Crystal & Space group & Case & Functional & Calculated energy gap [eV] \\
\hline
rhombohedral In$_3$NO$_3$ & R$\bar{3}$m & - & DFT-HSE06 & 1.36 \\
hexagonal sodium iridium telluride NaIrTe$_2$ & P6$_3$/mmc & -0.75% biaxial strain in the (0001) plane & DFT-HSE06 & 1.07 \\